Computed values

Formula	Space group	Functional	Remark	ΔE_mix vs. I4/mmm MoRh₂Cu and I4/mmm MoCo₂Cu [meV atom⁻¹]
MoCoRhCu	I4̄m2	LDA	doubtful: it includes the strain energy of another functional's geometry	20.65